Compound; Case; Functional; Specific surface energy [J m-2]
fcc Pa; (111)-oriented surface; DFT-PBE; 1.6